With SOGGA, we obtain for AuIrNb<sub>6</sub> in Pm-3, no. 200 an electronic DOS in a window of about ±0.4 eV centered on the Fermi energy of 0.894 states/eV per atom.